Simulation summary

Ca2Bi3 [C2/m] / r²SCAN+SOC / DOS near EF (about ±0.2 eV): 0.437 states/eV per atom
MgNiN [P4/mmm], (110) surface, 11.0 Å film / GGA-PBEsol / DOS near EF (about ±0.2 eV): 0.588 states/eV per atom / spin polarization around the Fermi energy: -1.55 %
orthorhombic SiV₅ [Cmmm], (100) surface, thickness t = 4.1 Å / GGA-PBEsol / DOS near EF (about ±0.2 eV): 1.313 states/eV per atom
orthorhombic In₂IrLa [Cmcm], (010) surface, thickness t = 10.2 Å / r²SCAN / DOS near EF (about ±0.2 eV): 0.582 states/eV per atom
monoclinic AgBiSn₂ [P2₁/m], (100) surface, thickness t = 7.9 Å / HSE / DOS near EF (about ±0.2 eV): 0.294 states/eV per atom
tetragonal Mo₅NbTa₂ [I4/mmm] / HSE / DOS near EF (about ±0.2 eV): 0.436 states/eV per atom
MgGa5 [C2/m], (110) surface, 14.7 Å film / LDA / DOS near EF (about ±0.2 eV): 0.378 states/eV per atom
NbMo2Pt [Ama2], (110) surface, 4.1 Å film / r²SCAN (remark: doubtful) / DOS near EF (about ±0.2 eV): 1.046 states/eV per atom
tetragonal Mn₅MoV₄ [P4/mmm] / LDA / DOS near EF (about ±0.2 eV): 0.544 states/eV per atom
orthorhombic AgAu₃Sn₂ [Cmcm], (100) surface, thickness t = 12.0 Å / r²SCAN / DOS near EF (about ±0.2 eV): 0.311 states/eV per atom
rhombohedral MgNZr₂ [R3m], (112̄0) surface, thickness t = 4.9 Å / r²SCAN / DOS near EF (about ±0.2 eV): 0.966 states/eV per atom
monoclinic As₄MoV [Cm], (010) surface, thickness t = 8.2 Å / HSE / DOS near EF (about ±0.2 eV): 0.193 states/eV per atom